According to r2SCAN meta-GGA, YZrNi2 [P21/m] has an elastic constant (C46) of -0.9 GPa.

According to r2SCAN meta-GGA, Cu5Au4Zn [C2/m] has a states at the Fermi level of 0.30 per eV per atom.

According to r2SCAN meta-GGA, Ba5InSi2 [I4/mcm] has a volume of 40.8 Å³/atom.

According to r2SCAN meta-GGA, Ta2BP [P63/mmc] has a quadrupole coupling size (B) of 0.203 MHz, a highest NQR line (B) of 0.101 MHz, a field gradient Vzz (P) of -0.60 ×10²¹ V/m² and a field gradient's asymmetry (P) of 0.00.